Calculated properties

r2SCAN+U predicts that F6FeLiRb2 (space group Fm-3m, no. 225) has a K/G of 2.21, a speed of longitudinal sound waves of 4.37 km/s, a shear wave velocity of 2.32 km/s, a mean sound velocity v_m of 2.59 km/s, a Debye temp. of 322 K and a minimum lattice thermal conductivity of 0.87 W/mK.
r2SCAN meta-GGA gives C4Ho4Ni13 (space group Cmmm, no. 65) a real dielectric function ε_1(633 nm) of -0.97 and an imaginary part of the relative permittivity at 633 nm of 20.
r2SCAN meta-GGA predicts that MoNb2Ru (space group P4/mmm, no. 123) has a number of 4d electrons per niobium atom in filled states of 4.0, an occupied Nb 4d band centre relative to E_F of -2.89 eV, a number of 4d electrons per molybdenum atom in filled states of 5.3, an occupied Mo 4d band centre relative to E_F of -2.42 eV, a number of 4d electrons per ruthenium atom in filled states of 7.2 and an occupied Ru 4d band centre relative to E_F of -3.23 eV.
r2SCAN meta-GGA gives BaO7SrTa2 (space group Immm, no. 71) an energy offset between the first and second valence bands of 0.02 eV.
r2SCAN meta-GGA gives Pd7InBi2As2 (space group C2/m) an imaginary part of the interband dielectric function at 0.5 eV of 62, an imaginary part of the interband dielectric function at 0.75 eV of 51, an imaginary part of the interband dielectric function at 1 eV of 53, an imaginary part of the interband dielectric function at 1.25 eV of 55, an imaginary part of the interband dielectric function at 1.5 eV of 38 and an imaginary part of the interband dielectric function at 2 eV of 21.
r2SCAN+rVV10 gives FrGdSe2 (space group R-3m, no. 166) an average spin moment m_s per Gd site including the moments it induces of 7 μ_B.
r2SCAN+rVV10 predicts that SbAsSe3 (space group P21/m) has a stiffness coefficient c44 of 7.3 GPa, a stiffness coefficient c55 of 12.0 GPa, a stiffness coefficient c66 of 9.4 GPa, a stiffness coefficient c15 of 6.2 GPa, a stiffness coefficient c25 of 1.9 GPa and a stiffness coefficient c35 of 0.2 GPa.
r2SCAN meta-GGA gives CuSi3Y2 (space group Imm2, no. 44) a plasma frequency ω_p of 3.84 eV, a r.m.s. Fermi speed of 5.74 ×10⁵ m/s, a resistivity–mean free path product (ρλ) of 20.5 ×10⁻¹⁶ Ω m², a lowest free-carrier plasma energy of 3.21 eV, a maximum plasma frequency of 4.29 eV and a resistivity scaling figure of merit ρλ for the best axis of 15.5 ×10⁻¹⁶ Ω m².
r2SCAN+U gives F4KMnRb (space group I4mm, no. 107) a ΔH_f of -3.00 eV per atom.
r2SCAN meta-GGA predicts that Fe2IrNi (space group Pmmm, no. 47) has a D(E_F) with spin-orbit interaction of 0.71 per eV per atom and a spin-orbit-corrected cohesive energy E_coh of 5.13 eV per atom.
r2SCAN+rVV10 predicts that BiCl6LiNa2 (space group R3, no. 146) has an average volume per atom of 24.6 A^3/atom.
r2SCAN meta-GGA predicts that Ni8P2Pd (space group P-1, no. 2) has a spectral width of the indefinite-permittivity range of 0.00 eV and an average interband ε₂ between 800 and 2500 nm of 51.
r2SCAN meta-GGA gives VCr3 (space group Immm) a (ρλ)_max (worst transport axis) of 17.8 ×10⁻¹⁶ Ω m².
r2SCAN meta-GGA gives Ge4InLa2Pd3 (space group P-4m2, no. 115) a plasma frequency ω_p of 4.19 eV, a r.m.s. Fermi speed of 6.39 ×10⁵ m/s, a resistivity–mean free path product (ρλ) of 18.9 ×10⁻¹⁶ Ω m², a lowest free-carrier plasma energy of 2.43 eV, a maximum plasma frequency of 4.83 eV and a resistivity scaling figure of merit ρλ for the best axis of 14.7 ×10⁻¹⁶ Ω m².
r2SCAN+rVV10 predicts that C12H10Mn2N4O10 (space group P21/c, no. 14) has a splitting between the top valence band and the next same-spin band of 0.00 eV.
r2SCAN+rVV10 shifted to the HSE06 gap predicts that Br3FHg2 (space group C2/m, no. 12) has a refractive index n_b at 589 nm of 1.93, a refractive index at 589 nm at 47° to the c axis of 1.94 and a refractive index n at 15° from [100] (λ = 589 nm) of 2.21.
r2SCAN meta-GGA gives GaIr2Nb (space group P4/mmm, no. 123) an Ir 5d projected DOS at the Fermi level (states/eV per Ir atom) of 0.30, a Nb 4d projected DOS at the Fermi level (states/eV per Nb atom) of 0.76, a Ga 4s projected DOS at the Fermi level (states/eV per Ga atom) of 0.010 and a Ga 4p projected DOS at the Fermi level (states/eV per Ga atom) of 0.096.
r2SCAN+rVV10 predicts that Na3Pb2NpSe6 (space group C2/m) has a Pb 6s projected DOS at the Fermi level (states/eV per Pb atom) of 0.30, a Pb 6p projected DOS at the Fermi level (states/eV per Pb atom) of 0.027, a Np 6d projected DOS at the Fermi level (states/eV per Np atom) of 0.12, a Np 5f projected DOS at the Fermi level (states/eV per Np atom) of 0.50 and a Se 4p projected DOS at the Fermi level (states/eV per Se atom) of 0.42.
r2SCAN+U+rVV10 gives Cu5CdBr12 (space group C2/m) an energy above the ground-state hull of 18 meV/atom and a crystallographic density D_x of 5.02 g/cm³.
r2SCAN meta-GGA predicts that AgMg15 (space group P-6m2, no. 187) has an unscreened free-carrier plasma energy ħω_p of 6.00 eV, a minimum Drude plasma frequency over polarization directions of 5.89 eV, an energy of the lowest-lying plasmon of 10.76 eV, a localized surface plasmon resonance quality factor −ε_1/ε_2 at 633 nm of 3.3, a solar absorptance of an opaque sample of 12 % and a T_lum (film thickness 10 nm) of 23 %.
r2SCAN+U gives BaEu2Mn2O7 (space group Cmcm, no. 63) a (ρλ)_max (worst transport axis) of 64.7 ×10⁻¹⁶ Ω m² and a spin polarization of the current of 100 %.
r2SCAN shifted to the HSE06 gap gives BaNb2O11V2 (space group R-3m, no. 166) a direct absorption onset at α = 1 μm⁻¹ of 3.94 eV, a theoretical blueshift of the absorption onset from the bandgap of 0.36 eV, a direct absorption onset at α = 10 μm⁻¹ of 4.34 eV, a linear absorption coefficient (direct transitions, 589 nm) of 0.00 per μm and a limiting efficiency of a 0.5-micrometre-thick solar cell based on the direct absorption spectrum of 0.2 %.
r2SCAN meta-GGA predicts that C6Nb5Ta (space group C2/m, no. 12) has a Ta–C nearest-neighbor distance of 2.22 angstrom and a Nb–C nearest-neighbor distance of 2.24 angstrom.
r2SCAN meta-GGA gives ScMnSn (space group P-62m) a Mn–Sn nearest-neighbor distance of 2.72 angstrom and a Sc–Sn nearest-neighbor distance of 3.00 angstrom.